Simulation summary

hydroxylated m-ZrO2(001) slab carrying 7.5 bridging OH groups per square nanometre, reaction O-H* + O-Ta(NMe2)4* → (O)2Ta(NMe2)3* + HNMe2 (later ligand exchange; following O-H* + Ta(NMe2)5 → O-Ta(NMe2)4* + HNMe2; the grafted Ta is bonded to two O of the surface), 1.07 nm² cell by HSE06-D3(BJ)//r²SCAN+rVV10 (remark: r2SCAN+rVV10 missed its lab check on barriers; other bonds change too) → largest energy rise from any state to any later state along the reaction coordinate, including product desorption 0.57 eV